Computed values

When hydroxylated bixbyite In2O3(111), with 3.4 bridging OH per nm², after replacing 1.1 OH per nm² by Br (1.78 nm² cell) is calculated with r²SCAN+rVV10, the surface-modification-induced change in vacuum level relative to the electrostatic potential at the slab center is 0.72 eV.
We ran r²SCAN+rVV10 on anatase TiO2 with 2 Er for Ti and 1 O vacancy in 16 formula units (lowest arrangement found, stress-free, space group P1, the ideal anatase cell's axes a ≤ b) (remark: not checked against measurements; the anatase cell is probably only metastable; functionals disagree on whether it's polar; includes local shifts around the defects) and found that its site-averaged Ti polar displacement δ_a is 0.014 Å, its mean Ti polar displacement ⟨u_b⟩ is 0.006 Å and its polar displacement parallel to c averaged over titanium sites is 0.008 Å.
When CH₃CH(C)CH₃(ads) → CH₃C(C)CH₃(ads) + H(ads) on NiAl(110) with mixed Al/Ni termination is calculated with harmonic transition-state theory on RPBE//rev-vdW-DF2, the log10(k_1/s⁻¹), forward step, T = 200 °C is 5.0, the log10(k_1/s⁻¹), forward step, T = 300 °C is 6.4, the log10(k_1/s⁻¹), forward step, T = 400 °C is 7.5 and the log10(k_rev/s⁻¹) at 300 °C, per site at unit coverages is 5.2.
We ran r²SCAN on an O atom (neighbours Ga at 1.90 Å (which has 4 O), Zn at 2.07 Å (3 O), In at 2.08 Å (6 O), In at 2.42 Å (5 O); 3.24 Å from the defect) at an O vacancy (charge +1; the missing O was bonded to 2 In, 1 Ga and 1 Zn; nearest metals In at 2.1 Å, Zn at 2.2 Å, In at 2.4 Å, Ga at 3.0 Å and Zn at 3.1 Å) in amorphous In-Ga-Zn oxide (In:Ga:Zn = 1:3:2) (remark: a learned potential made the glass; this form is never the stable one in HSE06) and found that its spin-up minus spin-down s-electron count in the atomic PAW sphere is 0.009 electrons and its p-electron spin moment of the atom within its PAW sphere is 0.046 electrons.
We ran ωB97M-V//ωB97X-D3(BJ) on the gas-phase dissociation Pt(MeCp)Me3⁺ → Pt(MeCp)Me2 + CH3⁺ (remark: not checked against measurements) and found that its dissociation energy at 0 K is 4.41 eV.
When the C_Al–Oᵢ pair in alpha-aluminum oxide (most favourable atomic arrangement for each defect charge) is calculated with HSE06 (remark: not checked against measurements), the variation in defect formation energy with Fermi level at the top of the valence band, charge state -1, isotropic volume change of -1.5% is 358 meV, the variation in defect formation energy with Fermi level at the top of the valence band, charge state -1, isotropic volume change of +1.5% is -362 meV, the formation energy at -2% (001) biaxial strain relative to the unstrained crystal, charge state -1, Fermi level at the valence band maximum is 947 meV, the formation energy at +2% (001) biaxial strain relative to the unstrained crystal, charge state -1, Fermi level at the valence band maximum is -1167 meV, the E_form(ε = -1%) − E_form(ε = 0), uniaxial σ ∥ [100], q = -1, E_F = E_V, lowest-energy orientation is 100 meV and the E_form(ε = +1%) − E_form(ε = 0), uniaxial σ ∥ [100], q = -1, E_F = E_V, lowest-energy orientation is -252 meV.
We ran RPBE on interstitial F at the coincidence interface of B20 CoSi(001) with N-terminated TiN(111) (one solute atom per 1.15 nm², matched at 6:15 surface cells, rotated by 0°, TiN strained by 1.5% and -2.4%) (remark: not checked against measurements; an idealized interface, with no sites tried inside the TiN; the host has moments that may be an artifact; the interface was relaxed in a higher electronic state) and found that its E_seg at the most stable site, relative to a bulk CoSi interstitial site (negative = bound) is -3.50 eV.
We ran transition-state theory on ωB97M-V//r²SCAN+rVV10 on the reaction PH3(g) + H* → PH2* + H2(g) (exchange with a surface group; the molecule's H atom bonds to the surface group's H atom, and the rest of the molecule stays on the surface) at a surface P atom on GaP(001)-2×2:H (one H per dimer, 1.18 nm² cell) (remark: not checked against measurements) and found that its log10 of the reaction rate per free site in s⁻¹ from the gas at 1 Torr and 400 °C is -14.2, its log10 of the reaction rate per free site in s⁻¹ from the gas at 1 Torr and 550 °C is -11.1, its log10 of the reaction rate per free site in s⁻¹ from the gas at 1 Torr and 700 °C is -9.0, its log₁₀ of the first-order rate constant for reaction from the adsorbed state, in s⁻¹, at 400 °C is -7.3, its log₁₀ of the first-order rate constant for reaction from the adsorbed state, in s⁻¹, at 550 °C is -4.0 and its log₁₀ of the first-order rate constant for reaction from the adsorbed state, in s⁻¹, at 700 °C is -1.6.
When the etch step (*N)2(*NH)SiF + CHF3(g) → (*N)2SiF2···*NH(CHF2) (CHF3 adding across the Si-N back bond (to *NH)) on (0001) surface of β-Si₃N₄ terminated by F (6.0 nm⁻²) and NH (6.0 nm⁻²) (1.50 nm² surface cell) is calculated with r²SCAN+rVV10, the dipole change Δμ per cell along the outward surface normal (TS minus starting surface) is 0.09 e Å and the change in outward dipole moment per cell from the initial surface to the adsorbed products is -0.24 e Å.
We ran LAK on r²SCAN geometries on an O atom (bonded to 2 In and 2 Zn; 2.92 Å from the defect) at an O vacancy holding two H (charge +2; as one H on metal and a hydroxyl; the missing O was bonded to 3 In and 1 Zn; nearest metals Zn at 1.7 Å, In at 2.2 Å, In at 2.3 Å, In at 2.5 Å and Zn at 3.0 Å) in amorphous InGaZnO₄ (a-InGaZnO₄) (remark: such values missed their lab check; a learned potential made the glass) and found that its ¹⁷O quadrupolar coupling constant C_Q is -2.57 MHz.
We ran transition-state theory on RPBE//r²SCAN+rVV10 on the reaction Si2H6(g) + H* → SiH3* + SiH4(g) (exchange with a surface group; the molecule's Si atom gives one of its own H atoms to the leaving group, and takes the surface's) at a surface Ge atom on H-covered Ge(111) (1.25 nm² cell) (remark: not checked against measurements; a higher saddle may lie on the way) and found that its log10 of the reaction rate per free site in s⁻¹ from the gas at 1 Torr and 300 °C is -15.1, its log10 of the reaction rate per free site in s⁻¹ from the gas at 1 Torr and 400 °C is -12.4 and its log10 of the reaction rate per free site in s⁻¹ from the gas at 1 Torr and 500 °C is -10.4.
We ran DD-PBE0 on r²SCAN geometries on an Ni atom inserted into amorphous CaMgSi₂O₆ (net charge 0, mean of the cells) (remark: not checked against measurements; a learned potential made the glass; an electronic state is unsure) and found that its activation barrier for moving 10 Å from the ground-state site is 2.05 eV.
When the reaction Cl* + SiH3Me → H* + SiH2MeCl (SiH3Me = methylsilane) on (2×1)-reconstructed Si₀.₅Ge₀.₅(100) with each dimer atom capped by one Cl (1.22 nm² periodic slab, gas held at 10 Pa) is calculated with transition-state theory on rev-vdW-DF2//r²SCAN+rVV10 (remark: this method missed its lab check on sticking probabilities; one random arrangement of the alloy), the Arrhenius activation energy at 250 °C, relative to the adsorbed state is 1.10 eV, the log10 of the rate constant from the adsorbed state in s⁻¹ at 250 °C is 0.4, the log10(k_rev/s⁻¹) at 250 °C is 1.0 and the log10 of the reactive uptake coefficient at 250 °C is -13.3.
We ran rev-vdW-DF2 on the reaction Ni(tmeda)Cl2* → Ni(CH3N(CH3)CH2CHN(CH3)CH3)Cl2* + H* on Ni-terminated δ-Ni2Si(100) (axes b < a < c) (tmeda: tetramethylethylenediamine) and found that its C–H distance in the transition state, breaking bond is 1.89 Å, its magnitude of the imaginary vibrational wavenumber at the saddle point, slab kept rigid is 664 cm-1, its net QTAIM charge on the adsorbate in the transition state is -0.50 e and its ZPE correction to the forward barrier is -0.24 eV.
When the reaction Si-O + NH3 → Si-NH2 + H-O of one molecule with one Si-O bond in non-crystalline Si₂N₂O (at the saddle point, single site chosen for low TS energy (bond length 1.63 Å, attacked Si bound to 3 O and 1 N, leaving O bound to 2 Si at 120° to the reacting bond)) is calculated with r²SCAN+rVV10 (remark: a learned potential made the glass; the attacked bond doesn't fully break), the atoms-in-molecules (AIM) charge on the Si undergoing attack is 3.18 e, the net atomic charge of the leaving O from Bader analysis is -1.55 e, the Bader charge on the N atom of the molecule is -1.55 e and the net atomic charge of the transferred H from Bader analysis is 0.61 e.
We ran r²SCAN on Zr at the Cu(111)/TaN(0001) coincidence interface with Ta-terminated WC-type TaN (area per solute 0.66 nm², supercell with 4:3 surface cells, rotation angle 30°, in-plane strains in TaN of -0.6% and -0.6%) (remark: not checked against measurements; an idealized interface, with no sites tried inside the TaN; the host has moments that may be an artifact; the conductor would break within itself first) and found that its E_seg,FS (solute, bulk Cu substitutional site to Cu fracture surface, negative if bound) is -0.37 eV.
When gaseous TiCp(OH)3 is calculated with PBE0-D3(BJ), the shortest Ti-C bond length (center to ligand) is 2.378 Å, the maximum Ti-C distance between the central atom and its ligands is 2.384 Å, the shortest Ti-O bond length (center to ligand) is 1.812 Å, the maximum Ti-O distance between the central atom and its ligands is 1.840 Å, the intrinsic atomic orbital (IAO) charge of the central Ti atom is 1.49 e and the central-atom Ti charge from Bader charge analysis is 2.21 e.
We ran r²SCAN+rVV10 on the reaction In(CH3)3(g) → In(CH3)2* + CH3* (dissociative adsorption; In(CH3)2 goes to the N atom and CH3 to the Al atom) at two bonded surface atoms (bare Al and bare N) on clean AlN(10-10) surface (1.23 nm² surface cell) (remark: not checked against measurements) and found that its reaction energy relative to the separated reactants is -2.63 eV.
When the reaction O-H* + Hf(NMe2)4 → O-Hf(NMe2)3* + HNMe2 (Hf(NMe2)4 = tetrakis(dimethylamido)hafnium) at a full inhibitor layer of 1,2,4-triazole (bound by triazole + OH* → C2H2N3* + H2O; 4.2 per nm²) on amorphous HfO₂ surface with an OH density of 6.7 nm⁻² (1.19 nm² supercell) is calculated with ωB97M-V//r²SCAN+rVV10 (remark: not checked against measurements; a surface atom is drawn up, over an unknown barrier; one patch of a glass that a learned potential made), the energy change of reaction from isolated reactants to adsorbed products is -0.53 eV and the reaction energy including product desorption, relative to the separated reactants is -0.09 eV.
We ran LC-ωPBE-D3(BJ)/SMD//B3LYP-D4 on Si–O bond cleavage in SiF₃-OSi(OH)F₂ (a cluster model of SiO₂) by F⁻ in aqueous solution (1 M etchant, 3 more waters treated explicitly, associative channel) (remark: this method missed its lab check) and found that its G(reactant complex) − G(separated reactants) at 25 °C is 12.2 kJ mol⁻¹, its G(first intermediate, adduct) − G(separated reactants) at 25 °C is -36.9 kJ mol⁻¹, its Gibbs energy change from the separated reactants to transition state 2 (formation of the Si–F bond accompanied by hydrogen transfer) at 25 °C is 7.7 kJ mol⁻¹, its ΔG(separated reactants → adduct Int2) at 25 °C is 0.7 kJ mol⁻¹, its relative Gibbs energy of intermediate 3 (adduct, 25 °C, separated reactants = 0) is -15.5 kJ mol⁻¹ and its Gibbs free energy of the product complex relative to the separated reactants at 25 °C is -38.8 kJ mol⁻¹.
When the electron-impact fragmentation of CF₃CH₂OCF₂CHF₂ gas into the positive ion CHF₂CF₂OCH₂⁺ and the negative ion CF₃⁻ (parent molecule: 1,1,2,2-tetrafluoroethyl 2,2,2-trifluoroethyl ether) is calculated with ωB97M-V//ωB97X-D3(BJ) (remark: not checked against measurements), the thermochemical threshold at 0 K is 10.06 eV.
When an O atom (bonded to 2 In and 1 Ga; 2.77 Å from the defect) at an O vacancy holding one H (charge +1; as H on metal; the missing O was bonded to 3 In; nearest metals In at 1.8 Å, In at 2.2 Å, In at 2.3 Å, In at 3.2 Å and In at 3.6 Å) in amorphous In-Ga-Zn-O (In:Ga:Zn = 10:1:1) is calculated with LAK on r²SCAN geometries (remark: such values missed their lab check; a learned potential made the glass), the ¹⁷O quadrupolar coupling constant C_Q is 5.32 MHz.
We ran r²SCAN on V_O in a-In-Ga-O (In:Ga = 3:1) (180-atom model no. 8, E_F = E_CBM, chemical potential from ½O₂) (remark: a learned potential made the glass; not checked against measurements; corrected for the glass's own relaxation) and found that its sum of the lowest formation energy and the long-range migration barrier, charge +2 is 2.48 eV.
When the dissociation of Ta(CH₃)₂(NH)Cl₂* into Ta(CH₃)₂NCl₂* and H* on N-terminated ε-TaN(10-11) is calculated with harmonic transition-state theory on r²SCAN+rVV10//rev-vdW-DF2 (remark: the same calculation in rev-vdW-DF2 missed its lab check on barriers; a reactant or product has no intact minimum), the log10(k_rev/s⁻¹) at 300 °C, per site at unit coverages is -2.5.